ZrSiO4 in I41/amd, La on Zr's site, charge +1, spin 1, about C1 symmetry, nucleus: O with 1 Si at 1.66 Å and 2 Zr at 2.20 to 2.30 Å, 2.26 Å from the atom with the most spin | DD-PBE0 on HSE06 geometries (remark: the defect's images may have set the spin's place; the sign means little, as η is near 1) | ¹⁷O NQCC: 4.18 MHz
NHN(ads) → NH(ads) + N(ads) on the Pt(111) surface | rev-vdW-DF2 | stretched N–N distance of the dissociating bond in the transition state: 1.85 angstrom | ν_imag of the transition state (magnitude, slab frozen): 546 cm^-1 | total net Bader charge of the adsorbed species in the TS geometry: -0.73 e | change in forward activation energy on including zero-point energy: -0.07 eV
hydrogen-passivated Ge(100)-2×1 surface with a single H on every dimer atom, F atom (bonded to Ge of the surface; 0.1 Å above the adsorbate-free surface's top heavy atom) of reacted ClF3 (split into ClF (on H) and 2 × F (on Ge)), adsorbed at a surface density of 0.78 × 10¹⁴ per cm² | PBEsol ΔSCF on r2SCAN+rVV10 geometries (remark: not checked against measurements; other products may be lower) | ΔBE F 1s vs. gaseous ClF₃ reference averaged over 3 F atoms bonded to Cl: -4.53 eV
antipolar Pbca phase of Hf₀.₅Zr₀.₅O₂ with Si and Ce substituted on 3.12% and 3.12% of the cation sites, respectively, fully relaxed, single Hf₁₅Zr₁₅SiCeO₆₄ SQS | DFT-r2SCAN (remark: not checked against measurements) | total energy relative to the ferroelectric orthorhombic phase (Pca21): 7.9 meV per formula unit
Si–Si scission by HF(aq) in Si(OH)₃-Si(OH)₃ (Si cluster model), microsolvated by 3 extra waters, 1 mol/L etchant, associative route | ωB97M-V/C-PCM//B3LYP-D4 (remark: this method missed its lab check; the change with temperature is unreliable) | lg(k/s⁻¹) per bond from Eyring theory at 80 °C and c(etchant) = 1 mol/L: -1.3
bare anatase TiO₂(101), reaction MeOH → OMe* + H* (dissociative adsorption), 1.16 nm² surface cell | transition-state theory on rev-vdW-DF2//r2SCAN+rVV10 (remark: r2SCAN+rVV10 missed its lab check on barriers) | base-10 log of the elementary-step rate constant, in s⁻¹, from the adsorbed initial state at 100 °C: 7.0 | base-10 log of the elementary-step rate constant, in s⁻¹, from the adsorbed initial state at 200 °C: 8.2 | base-10 log of the elementary-step rate constant, in s⁻¹, from the adsorbed initial state at 300 °C: 9.0 | base-10 log of the elementary-step rate constant, in s⁻¹, from the adsorbed initial state at 400 °C: 9.6
amorphous ternary oxide containing indium and gallium in a mole ratio of 1 to 2, O atom (bonded to 2 In and 1 Ga; 3.93 Å from the defect) at interstitial H (charge +1; as a hydroxyl; nearest metals Ga at 2.3 Å, In at 2.7 Å, Ga at 3.1 Å, In at 3.3 Å and Ga at 3.3 Å) | DFT-r2SCAN (remark: such values missed their lab check; a learned potential made the glass) | ¹⁷O quadrupole coupling constant (C_Q): 4.78 MHz | asymmetry ηQ of the quadrupole coupling tensor: 0.45
ZnO (zinc oxide) in No. 186, B4 structure, uniaxial strain εzz with z ⊥ (11-20), εxx = εyy = 0 | HSE06 on r2SCAN geometries (remark: past the first instability in r2SCAN; on a coarse k-mesh that may miss the band edges) | Eg at σ_max(r2SCAN): 1.86 eV
exchange reaction WH₃Cl₃(g) + BH₃(g) → WH₄Cl₂(g) + BH₂Cl(g) | collision-limit rate theory on ωB97M-V//ωB97X-D3(BJ) (remark: not checked against measurements; no saddle was found, and the real rate may be far lower; the path was sought to a higher form of the product, so it may be slower) | upper limit to log10 of the reaction efficiency k/k_coll at 100 °C (high-pressure limit): -0.1 | upper limit to log10 of the reaction efficiency k/k_coll at 200 °C (high-pressure limit): -0.1 | upper limit to log10 of the reaction efficiency k/k_coll at 300 °C (high-pressure limit): -0.1 | upper limit to log10 of the reaction efficiency k/k_coll at 400 °C (high-pressure limit): -0.1
a-SiO₂ surface at a coverage of 4.1 OH/nm², band of the O-H stretch of hydrogen-bonded OH bonded to Si (the highest in wavenumber of 3 such; one mode per cell) at the reacting site after the step O-H* + SiMe3(OEt) → O-SiMe2(OEt)* + CH4, 1.5 nm² supercell | DFT-PBEsol (remark: such values missed their lab check in r2SCAN+rVV10; one small patch, and a learned potential made the glass; the product may have lower forms) | harmonic wavenumber: 3175 cm^-1
GaN (gallium nitride), pair made of a Mg-on-Ga substitution and a Ca-on-Ga substitution, charge -1, spin 1/2, about Cs symmetry, nucleus: Mg with 4 N at 2.01 to 2.09 Å, part of the defect, 2.09 Å from the atom with the most spin | r2SCAN on HSE06 geometries | ²⁵Mg NQCC: 10.4 MHz | integrated spin magnetization in the atom's Voronoi volume: -0.001 electrons
otherwise H-covered Si(110), band of the Si-C stretch of CH3 bonded to Si (one mode per cell) at the reacting site after the step Ga(CH3)3(g) → Ga(CH3)2* + CH3* (at two bonded surface atoms (bare Si and bare Si)), 1.3 nm² cell | r2SCAN+rVV10 (remark: not checked against measurements; the product may have lower forms) | IR band intensity per simulation cell (electric field along the surface normal): 0.2 km/mol